First-principles data

| Crystal | Symmetry | Theory | Remark | Result |
|---|---|---|---|---|
| SrMgCu2Ge2 | P-3m1 | PET-OMAD-S (machine-learned potential) | without LO-TO splitting | highest Γ-point phonon frequency 263 cm⁻¹ |
| Y3Au2Ga | P4/mmm | rev-vdW-DF2 | - | electronic density of states near the Fermi level (within about 0.2 eV) 0.590 states/eV per atom |
| Na3Sr3P2Sb | P-62m | SCAN | doubtful: it includes the strain energy of another functional's geometry | heat of formation -0.95 eV per atom |
| HfNbW2C4 | Pmm2 | r2SCAN+SOC | - | V/N 11.0 Å3/atom |